Li11 O16 Ti5 (space group P-1); r2SCAN; energy of formation -2.8 eV per atom
lithium ditellurite (space group Pbcn); HSE06; calculated band gap 4.4 eV
La4O5Te (space group I-4m2), (103) surface; r2SCAN (remark: may be polar); surface energy 0.8 J/m²
Y2WO6 (space group P2/c), (21-1) surface; r2SCAN; surface energy 1.0 J/m²
Hg2 Mg5 Rh4 (space group I4/mmm); r2SCAN; energy of formation -0.4 eV per atom
W2Be3Si (space group P63/mmc); r2SCAN; net moment 0.0 μB per atom
Cu2 O2 Pb1 (space group C2/c), (11-2) face; r2SCAN; surface energy 0.5 J/m²
Br1 P1 Sn1 (space group P4_1); HSE06; calculated band gap 1.2 eV
Be7 Hg1 Te8 (space group Pm); r2SCAN+rVV10; energy of formation -0.4 eV per atom
Ag3 As2 O7 (space group Pnma); r2SCAN; energy of formation -0.8 eV per atom
Ge2P2Se6 (space group R-3); r2SCAN+rVV10; volume 25 Å³ per atom
MgCdGe2N4 (space group P21); HSE06+D3; calculated least direct gap 3.27 eV; calculated band gap with spin-orbit coupling 3.21 eV; density 5.81 g/cm³; energy above competing phases 24 meV/atom
Cd1 Cl1 H1 S1 (space group P6_3mc); HSE06; calculated band gap 3.7 eV
Co1 Tc3 (space group P6_3/mmc); r2SCAN; calculated band gap 0.0 eV
Cu1 Ni2 Se6 (space group Pnnm); r2SCAN; energy of formation -0.3 eV per atom
La1 O4 Pa1 (space group R-3m); PBEsol; volume 14 Å³ per atom
CaLa2Sb2 (space group P4/mbm); r2SCAN+rVV10; density 5.79 g/cm³; energy above competing phases -8 meV/atom; cohesive energy 4.52 eV/atom; states at Fermi level 0.30 per eV per atom
Ba1 La1 Pd2 (space group Pmmn); r2SCAN+rVV10; bulk modulus 40 GPa
Ba2C20F3 (space group Pmmm); r2SCAN; net moment 0.0 μB per atom
Ba1 Ni2 P4 (space group Cccm); r2SCAN; net moment 0.0 μB per atom
Cr1 Nb4 O20 Si1 V2 (space group P-4); r2SCAN+rVV10; bulk modulus 54 GPa
Mn3 Mo1 O6 (space group R3); HSE06; calculated band gap 2.2 eV
ordered Mg0.6Cd0.4S (space group I-4m2); HSE06; calculated band gap 3.1 eV
Sr2MgCl6 (space group P-3), (0001) surface; r2SCAN+rVV10; surface energy 0.3 J/m²
KSc12Mg12B42 (space group P6/mmm); r2SCAN+rVV10; calculated band gap 0.0 eV
Li5 O15 Si3 Ta1 Ti2 (space group Cmme); r2SCAN; volume 10 Å³ per atom
O5 Pb1 Si2 (space group P2_1/c), (001) face; r2SCAN; surface energy 0.4 J/m²
Al1 N1 Si3 (space group Cc); r2SCAN; net moment 0.0 μB per atom
MnSn3O8 (space group Cmmm), (112) surface; r2SCAN+rVV10; surface energy 1.9 J/m²
Co3 Si5 (space group R-3m); r2SCAN; density 5.52 g/cm³; energy above competing phases 12 meV/atom; cohesive energy 5.10 eV/atom; states at Fermi level 0.19 per eV per atom
Ca8 Ge15 O40 Pt1 (space group C2); r2SCANh; calculated band gap 4.1 eV
N3 Ta1 Zr1 (space group Cmcm); PBEsol; bulk modulus 279 GPa